Computed values

Task: estimate the TASK result for Ge on In's site near the interface of amorphous Al2O3 on amorphous In3GaZn2O8 (2.3 Å into the amorphous In3GaZn2O8 from interface 1) (remark: one site in one model; shallow levels aren't counted).
Answer: charge state stable throughout the band gap of amorphous In3GaZn2O8 1 e